First-principles data

DFT (PBEsol) run on rhombohedral GaInPSb [R3m, rhombohedral] finished: volume = 27 Å3/atom
PET-MAD-S 1.6 (machine-learned potential) run on Ba2SrTi3O9 [P4mm], +0.8% biaxial strain in the (001) plane finished: total energy per atom referenced to zero strain = 1.527 meV per atom, mean biaxial stress (tension positive) = 2.417 GPa